First-principles data

| crystal | system | theory | remark | quadrupole coupling C_Q of ¹⁷O [MHz] | field-gradient asymmetry η |
|---|---|---|---|---|---|
| amorphous InGaZnO4 (cooled at 270 K/ps) | O atom (bonded to 1 In, 1 Ga and 1 Zn; 3.74 Å from the defect) at an O vacancy (charge +2; the missing O was bonded to 2 In and 1 Zn; nearest metals Zn at 2.0 Å, In at 2.0 Å, In at 2.6 Å, Ga at 3.1 Å and Ga at 3.2 Å) | r2SCAN | such values missed their lab check; a learned potential made the glass | 4.74 | 0.41 |